rSCAN predicts that an atomically thin sheet of BrCuTe (No. 70) (2 monolayers) has an electron affinity of 4.29 eV.

PBEsol gives a (010)-oriented AlBN2 surface (No. 26) (film 5.0 angstroms in thickness) an electron affinity of 3.34 eV.

PBE gives a (11-20)-oriented BaO6Sb2 surface (No. 162) (film 5.4 angstroms in thickness) an electron affinity of 3.74 eV.

PBEsol+U gives the (111) surface of cuprite (Cu2O) (film 7.3 angstroms in thickness) an electron affinity of 4.26 eV. Experiment gives Cu2O (Pn-3m) an electron affinity of 3.1 eV (approximate value).

r2SCAN+rVV10 predicts that a (11-20)-oriented CGe2Si surface (No. 156) (film 8.8 angstroms in thickness) has an electron affinity of 4.68 eV.

PBEsol gives a (001)-oriented α-PbO2-type GeO2 surface (No. 60) (film 4.8 angstroms in thickness) an electron affinity of 4.91 eV.

PBE predicts that the (110) surface of zinc-blende GaAs (F-43m) (14.2 Å film) has an electron affinity of 4.14 eV. Experiment gives it an electron affinity of 4.07 eV (single crystal, (110) face, photoelectric threshold minus gap).

PBE+D3(BJ) predicts that an atomically thin sheet of SSeW (No. 44) (2 monolayers) has an electron affinity of 3.77 eV.

r2SCAN gives a (11-20) film of CdS (about 8 Å thick) an electron affinity of 4.13 eV.

HSE06@PBE gives the (11-20) surface of indium gallium aluminum nitride InGaAl2N4 (No. 156) (film 8.1 angstroms in thickness) an electron affinity of 3.89 eV.

HSEsol predicts that an atomically thin sheet of titanium sulfide TiS3 (No. 11) (2 monolayers) has an electron affinity of 4.80 eV.

r2SCAN gives a (110)-oriented CsCl-type IK surface (film 15.4 angstroms in thickness) an electron affinity of 1.53 eV. In the lab, IK (Fm-3m) shows an electron affinity of 1.1 eV.

PBEsol gives a sheet of 1T-HfS2 (P-3m1) (5 layers) an electron affinity of 5.39 eV.

LDA predicts that the (100) surface of tin silicide SnSi3 (No. 51) (8.0 Å layer with hydrogen surface passivation) has an electron affinity of 3.82 eV.

r2SCAN+rVV10 gives the (100) surface of ZrGeO4 (I-4m2) (7.7 Å film) an electron affinity of 3.73 eV.

SCAN predicts that the (010) surface of Li2ScBiS4 (C2/m) (3.8 Å film) has an electron affinity of 2.94 eV.